DFT results

When Pt5Pb3 (space group Cmmm) (on the lattice of Rh5Pb3) is calculated with r2SCAN meta-GGA, the average nearest-neighbor distance is 2.780 angstrom and the average distance from the Pt site to its first coordination shell is 2.922 angstrom. We ran HSE06+D3 on PSeCl (space group P3m1) (on the lattice of AsSeCl) and found that its average nearest-neighbor distance is 2.553 angstrom and its ⟨d⟩ from the P site to its 6 NNs is 2.572 angstrom. When TiSiC$_2$ (space group R3m) (under uniaxial strain of +1% in the [0001] direction, other dimensions fixed) is calculated with r2SCAN meta-GGA, the average nearest-neighbor distance is 1.939 angstrom, the smallest first-neighbour distance of carbon is 1.911 angstrom and the largest C–ligand distance in the first coordination shell is 2.101 angstrom. We ran r2SCAN meta-GGA on Hg$_2$ZnSeTe$_2$ (space group Imm2) (under uniaxial strain of -3.6% in the [100] direction, other dimensions fixed) and found that its average nearest-neighbor distance is 2.640 angstrom, its smallest first-neighbour distance of selenium is 2.484 angstrom and its largest Se–ligand distance in the first coordination shell is 2.674 angstrom. We ran GGA-PBEsol on LaSc$_4$ (space group I4/mmm) (under uniaxial strain of +2.4% in the [001] direction, other dimensions fixed) and found that its average nearest-neighbor distance is 3.259 angstrom, its smallest first-neighbour distance of scandium is 3.248 angstrom and its largest Sc–ligand distance in the first coordination shell is 3.517 angstrom. We ran r2SCAN meta-GGA on scheelite ZrGeO$_4$ (ε$_{biax}$ = +4.5% in the (001) plane, all other strains zero) and found that its average nearest-neighbor distance is 1.884 angstrom, its smallest first-neighbour distance of germanium is 1.813 angstrom and its largest Ge–ligand distance in the first coordination shell is 1.813 angstrom. When Fe$_3$Ag$_3$O$_4$ (space group R$\bar{3}$m) (keeping the Ag$_3$Au$_3$O$_4$ lattice) is calculated with r2SCAN meta-GGA, the average nearest-neighbor distance is 1.981 angstrom and the ⟨d⟩ from the Fe site to its 2 NNs is 1.917 angstrom. When TiMoCAs (space group P$\bar{6}$m2) (keeping the TiNbCAs lattice) is calculated with r2SCAN meta-GGA, the average nearest-neighbor distance is 2.303 angstrom and the ⟨d⟩ from the Mo site to its 3 NNs is 2.183 angstrom.